Simulation summary

DFT-r2SCAN run on HfCuGe (P6_3/mmc) finished: formation energy = -0.48 eV per atom
DFT-r2SCAN run on C14 ScFe2 finished: formation energy = -0.15 eV per atom
DFT-r2SCAN run on NbVWMo2 (P21/m) finished: interband ε2 (0.5 eV) = 65, interband ε2 (0.75 eV) = 45, interband ε2 (1 eV) = 39, interband ε2 (1.25 eV) = 37, interband ε2 (1.5 eV) = 31, interband ε2 (2 eV) = 27
DFT-r2SCAN run on CuRhF6 (R-3) finished: electron effective mass = 2.30 electron masses